DFT results

At the GGA-PBE level, Ti2PdPtGeSi (Pmm2) (1 + 1 superlattice) shows a Pd–neighbour distance averaged over the 8 closest atoms of 2.564 Å.